Ti2InAlC [P4/mmm], in the Sc2InAlC lattice | r²SCAN | average distance from each atom to its closest neighbor: 2.333 angstrom | average nearest-neighbor distance at the 2-coordinate Ti site: 2.304 angstrom